DFT results

Rb3Ac2BiS6 (space group C2/m, #12) / r²SCAN+rVV10 / electron DOS mass mde: 1.7 mₑ / effective DOS Nc (T = 300 K): 5.7e+19 cm⁻³ / energy separation between the two lowest conduction bands: 0.22 eV / mh: 3.6 mₑ / density-of-states mass md* for holes: 9.8 mₑ / hole effective density of states (Nv) at room temperature: 7.6e+20 cm⁻³
Ba2CeZrS6 (space group P21/c, #14) / r²SCAN+rVV10 / electron DOS mass mde: 35 mₑ / effective DOS Nc (T = 300 K): 5.3e+21 cm⁻³ / energy separation between the two lowest conduction bands: 0.00 eV / mh: 2.8 mₑ / density-of-states mass md* for holes: 7.1 mₑ / hole effective density of states (Nv) at room temperature: 4.7e+20 cm⁻³
C2H8N4O4Se (space group P-1, #2) / r²SCAN+rVV10 / electron DOS mass mde: 4.9 mₑ / effective DOS Nc (T = 300 K): 2.7e+20 cm⁻³ / energy separation between the two lowest conduction bands: 0.09 eV / mh: 3.6 mₑ / density-of-states mass md* for holes: 5.3 mₑ / hole effective density of states (Nv) at room temperature: 3e+20 cm⁻³
RbTlUCl6 (space group P-31c, #163) / r²SCAN+U / electron DOS mass mde: 22 mₑ / effective DOS Nc (T = 300 K): 2.6e+21 cm⁻³ / CB1–CB2 separation within the CBM spin channel: 0.00 eV / exchange splitting between the conduction band minima of the two spin channels: 0.89 eV / mh: 16 mₑ / density-of-states mass md* for holes: 6.1 mₑ
ZrTiO4 (space group P21/c) / DFT (r2SCAN) / electron DOS mass mde: 1.6 mₑ / effective DOS Nc (T = 300 K): 5.1e+19 cm⁻³ / energy separation between the two lowest conduction bands: 0.13 eV / mh: 2.4 mₑ / density-of-states mass md* for holes: 2.5 mₑ / hole effective density of states (Nv) at room temperature: 9.6e+19 cm⁻³
NiAl2TeO6 (space group C2/c, #15) / r²SCAN+U / electron DOS mass mde: 2.4 mₑ / effective DOS Nc (T = 300 K): 9.2e+19 cm⁻³ / CB1–CB2 separation within the CBM spin channel: 0.42 eV / mh: 4.1 mₑ / density-of-states mass md* for holes: 6.7 mₑ / hole effective density of states (Nv) at room temperature: 4.4e+20 cm⁻³
Tl2BiFeO6 (space group C2/c, #15) / r²SCAN+U / electron DOS mass mde: 3.8 mₑ / effective DOS Nc (T = 300 K): 1.8e+20 cm⁻³ / CB1–CB2 separation within the CBM spin channel: 0.06 eV / mh: 5.3 mₑ / density-of-states mass md* for holes: 10 mₑ / hole effective density of states (Nv) at room temperature: 8e+20 cm⁻³
SrHg4F10 (space group I4/m, #87) / DFT (r2SCAN) / electron DOS mass mde: 0.40 mₑ / effective DOS Nc (T = 300 K): 6.3e+18 cm⁻³ / energy separation between the two lowest conduction bands: 3.22 eV / mh: 14 mₑ / density-of-states mass md* for holes: 22 mₑ / hole effective density of states (Nv) at room temperature: 2.5e+21 cm⁻³